- Ru4Co, (0001) thin film, ~11 Å slab cut parallel to {111} of the cubic parent structure, with Fe occupying the outermost Ru sites: PBEsol+DMFT largest lasting moment of a d shell in the paramagnet 2.099 μB, largest instantaneous moment of a d shell 2.583 μB
- Hf4IrAs [P4/mcc], (101) surface, 4.2 Å film: MS-PBEl density of states within about 0.2 eV of the Fermi level 0.978 states/eV per atom
- BaTeI [No. 12]: HSE06 calculated widest gap near the Fermi level 1.748 eV, calculated gap between filled and empty levels 1.748 eV
- NiAu2Zn(110) surface [No. 99], thickness t = 8.1 Å: LDA work function 5.22 eV
- Ga3Al5PAs7 [No. 6], neutral As vacancy (site 7 of 7), 32-atom supercell: SCAN+rVV10 largest spin moment on one atom 0.131 μB
- TiIrSi [No. 157], W dopant on a Ti site, 1 of 9 replaced: LDA (remark: doubtful: it includes the strain energy of another functional's geometry) substitution energy 1.81 eV
- Ta2VW3(110) surface [No. 123], thickness t = 8.9 Å: r2SCAN work function 4.84 eV
- MgTi2Pt2(101) surface [No. 127], thickness t = 9.6 Å: MACE-MPA-0 (machine-learned potential) (remark: doubtful: the cells may differ in a second way, such as a distortion that only some of them made, so their differences needn't come from the stated change) surface energy 1.56 J/m2
- Ta2O5 [Cmmm], neutral O vacancy (site 2 of 3), 28-atom cell: HSE06@PBE calculated widest gap near the Fermi level 2.539 eV, calculated gap between filled and empty levels 1.512 eV; vs lab value: undoped Ta2O5 (phase not stated): band gap = 4.0 eV (approximate)
- Cs2Rb2Cd4Sb3As [No. 107]: r2SCAN bulk modulus 20 GPa
- ScNiAlO4 [Imma], neutral Sc vacancy, 28-atom cell: r2SCAN (remark: not the ground state; doubtful) calculated widest gap near the Fermi level 1.219 eV
- Ba4ZnAl [No. 123], neutral Ar interstitial, supercell size: 24 atoms, reference: pure elements: MACE-MPA-0 (machine-learned potential) formation energy -0.52 eV
- Ta2NbSiC4(11-20) surface [No. 156], thickness t = 6.6 Å: r2SCAN density of states within about 0.2 eV of the Fermi level 0.351 states/eV per atom
- Pd14InSb [No. 123], neutral Sb-on-Pd antisite (site 2 of 5), 32-atom supercell: HSE06 density of states within about 0.4 eV of the Fermi level 0.531 states/eV per atom
- Nb4AlC2P [No. 187], Si dopant on an Al site, 1 of 4 replaced: LDA (remark: doubtful: it includes the strain energy of another functional's geometry) substitution energy -0.09 eV
- ZrNi5Al4 [P4/mmm]: r²SCAN+rVV10 formation energy -0.60 eV/atom
- KLiZnTe2 [No. 12]: PBEsol shortest distance between two atoms 2.646 Å
- Hf4GeC2Bi [P-6m2]: r²SCAN+SOC density of states within about 0.4 eV of the Fermi level 0.406 states/eV per atom
- WNiSi(001) surface [No. 62], thickness t = 10.4 Å: r2SCAN density of states within about 0.2 eV of the Fermi level 0.565 states/eV per atom
- In2SeS [No. 1]: SevenNet-0+D3(BJ) (machine-learned potential) (remark: doubtful: it relaxed to a cell whose proportions differ from the given one's by over 8%) energy of mixing from InSe and InS in the C2/m structure 3.980 meV/atom
- AgCu7 [No. 139]: r2SCAN volume 12.2 Å³/atom
- CuPbF6 [No. 148]: LDA density of states within about 0.2 eV of the Fermi level 0.358 states/eV per atom, spin polarisation near the Fermi level -98.79 %, largest spin moment on one atom 0.787 μB
- BaMgAuZn(11-20) surface [No. 160], thickness t = 7.0 Å: mBEEF work function 3.10 eV
- Cs2AgBiCl6 (cesium silver bismuth chloride) [No. 87]: PET-OMAD-S (machine-learned potential) lowest optical phonon at the zone centre (negative if imaginary) 15.31 cm⁻¹